Calculated properties

Q: What does RS-DDH give for ordered Sn0.5Ge2Si0.5N4 (I-4)?
A: The calculated minimum direct energy gap is 3.381 eV.